Simulation summary

1. isolated neutral Xe–Re atom pair, lowest state found, φ defined by V(r) = (Z_1Z_2e²/4πε_0r)φ(r): scalar-relativistic r²SCAN (remark: not checked against measurements; lacks spin-orbit coupling, which matters here) screening function at an interatomic distance of 1.2 Å 0.00291, screening function at an interatomic distance of 1.3 Å 0.00212, screening function at an interatomic distance of 1.4 Å 0.00154, screening function at an interatomic distance of 1.5 Å 0.00111, screening function at an interatomic distance of 1.6 Å 0.000795, screening function at an interatomic distance of 1.8 Å 0.000415